Calculated properties

| Crystal | Case | Theory | Remark | Infrared intensity (per cell, field normal to the surface) [km/mol] |
|---|---|---|---|---|
| SiO2 (amorphous, dried, strained and exposed Si sites, 1.4 free OH/nm²) | band of the bend of OH bonded to Si (one mode per cell) at the reacting site before the step O-H* + HfCl4 → O-HfCl3* + HCl, in-plane cell area of 1.5 nm² | rev-vdW-DF2 | not checked against measurements; one small patch, and a learned potential made the glass | 57 |